Q: What does PBEsol give for Ta2O5 [Pmmn] (+2% biaxial strain in the (100) plane)?
A: The d_max from Ta to its first coordination shell is 2.241 Å and the ε⊥ (normal to the (100) plane) is -1.542 %.